Calculated properties

According to RPBE on rescaled r2SCAN geometries, O trapped at a vacancy of Al in V2AlC (P63/mmc) (O next to 2 Al and 2 V, including the vacancy's formation, O taken from H2O with release of H2, removed Al referred to the pure element) (remark: not checked against measurements) has a solution energy (without zero-point energy) of 2.02 eV and a solution energy (with zero-point energy from r2SCAN) of 1.81 eV.

At the PBEsol ΔSCF on r2SCAN+rVV10 geometries level, a C atom (bonded to H, 2 C and Co; one of 5 alike) of intact adsorbed CoCp(CO)2 on clean GaAs(110) surface (surface coverage 0.74 nm⁻²) (remark: not checked against measurements; less sure, as electrons probably drifted into a level that the hole pulls down) shows a core-level C 1s binding-energy shift (relative to C bonded to H, 2 C and Co in gaseous CoCp(CO)2) of -0.38 eV.

At the RPBE//r2SCAN+rVV10 level, the reaction O-SnMe(NMe2)2* + H2O → O-SnMe(NMe2)(OH)* + HNMe2 (co-reactant's ligand exchange; following O-H* + SnMe(NMe2)3 → O-SnMe(NMe2)2* + HNMe2; the grafted Sn is bonded to one O and one OH of the surface) on hydroxylated wurtzite ZnO(0001), with 5.6 bridging OH per nm² (1.08 nm² cell) (remark: not checked against measurements; the polar slab has an unscreened field; the reference surface relaxed to a lower form; the surface rearranged as it relaxed) shows an adsorption energy before reaction (negative if bound) of -0.66 eV, a reaction energy (from the separated reactants to the separated products) of -1.06 eV, a reaction energy (from the separated reactants to the adsorbed products, before desorption) of -0.83 eV and a desorption energy of the gaseous product of -0.23 eV.

According to HSE06-D3(BJ)//r2SCAN+rVV10, the reaction H* + Br* → HBr(g) (recombinative desorption) at the two atoms of one dimer (Ge-H and Sn-Br) on Ge(001)-(2×1), bare except at the reaction site (2.56 nm² surface cell) (remark: not checked against measurements; other bonds change too) has a reaction energy (to the separated products) of 1.98 eV.

According to HSE06, F on O's site in amorphous InGaZnO4 (at an O site originally bonded to Ga at 1.82 Å, Zn at 2.01 Å, In at 2.11 Å) (remark: a learned potential made the glass; not checked against measurements; one site in one model; includes a lasting rearrangement of the glass) has a Fermi level, counted upwards from the conduction band minimum, at which the ion takes two electrons and parts into a neutral O vacancy and a distant ion (charge +1) of 0.33 eV.

At the HSE06 level, a V_N–F complex near the Si(001)/Si2N2O interface (distance from interface 1 into the Si: 0.2 Å) (remark: one site in one model; not checked against measurements) shows a binding energy (positive if bound) relative to interstitial F 3.3 Å into the amorphous Si2N2O (Fermi level at the CBM of Si) of 1.38 eV.

According to rev-vdW-DF2, the band of the symmetric Rh-C stretch of CH bonded to two C and Rh (mixed with the skeletal bend at CH bonded to two C and Rh; 2 modes per cell) at the reacting site after the step RuCp2 → Ru(C5H5)* + C5H5* on adsorbate-free Rh(111) (cell area 1.0 nm²) (remark: the product may have lower forms) has a mean length of the stretching bonds of 2.185 Å.

At the ωB97X-D3(BJ) level, the homogeneous gas reaction in which WO2Cl2 and GeH4 swap ligands to yield WH(O)2Cl and GeH3Cl shows a reaction entropy at 298 K and 1 bar of 23.6 J/(mol K) and a zero-point contribution to the reaction enthalpy of 2.0 kJ/mol.

At the r2SCAN+rVV10 level, Y–Gd co-doped polar o-phase ZrO2 (Pca2_1) with Y on 3.12% and Gd on 3.12% of cation sites, compensated by vacancies on 1.56% of O sites (zero stress, single Zr30YGdO63 SQS, lowest-energy unconstrained switching path found, 32 f.u. reversed) (remark: 4f levels left out) shows a volume per cation site (at the transition state) of 34.30 Å³ and a calculated band gap (at the transition state) of 4.0 eV.

According to HSE06 on r2SCAN+rVV10 geometries, a bilayer of H-MoSTe (S-Mo-Te from the bottom) on H-MoSTe (Te-Mo-S from the bottom) in AbA BcB stacking (site letters run upward through the stack, cations lowercase and anions uppercase) (remark: not checked against measurements) has a valence band maximum relative to the vacuum above (at Γ) of -4.011 eV, a share of the valence band maximum on layer 1 from the bottom of 47 %, a share of the valence band maximum on layer 2 from the bottom of 53 %, a conduction band minimum relative to the vacuum above (at K) of -3.303 eV, a share of the conduction band minimum on layer 1 from the bottom of 100 % and a share of the conduction band minimum on layer 2 from the bottom of 0.00 %.

According to G0W0@ωB97X-D3(BJ)//ωB97X-D3(BJ), gaseous C2F (name: fluoroethynyl radical) (remark: not checked against measurements) has a binding energy of occupied level 1 (counted from the highest, with levels of like energy grouped) of 11.5 eV, a binding energy of occupied level 2 (counted from the highest, with levels of like energy grouped) of 11.9 eV, a binding energy of occupied level 3 (counted from the highest, with levels of like energy grouped) of 12.3 eV, a binding energy of occupied level 4 (counted from the highest, with levels of like energy grouped) of 12.7 eV, a binding energy of occupied level 5 (counted from the highest, with levels of like energy grouped) of 19.1 eV and a binding energy of occupied level 6 (counted from the highest, with levels of like energy grouped) of 19.5 eV.

At the r2SCAN molecular dynamics level, the recoil ejection of SiF2 from the surface of SiO2(0001) (α-quartz) slab with a bare, siloxane-closed surface and 4.9 HF per nm² added (outward-normal kick to SiF2 (2× Si-O surface bonds, Si at −1.34 Å relative to the highest atom), 1.44 nm² cell area, 0 K, one trajectory, 17.77 eV recoil, fragment comprising the kicked atoms and ligands that remained bound to them, less any that dissociated) (remark: may be off, as the trajectory didn't conserve energy well) shows a kinetic energy of the departing fragment along the normal (at 214.95 fs) of 0.20 eV, a kinetic energy of the departing fragment along the normal (at 267.45 fs) of 0.34 eV and a kinetic energy of the departing fragment along the normal (at 325.45 fs) of 0.38 eV.